LaAlWO6 (P312) / r²SCAN+D3(BJ) (remark: doubtful) / harmonic average of the effective mass of holes over crystal directions: 1.610 m₀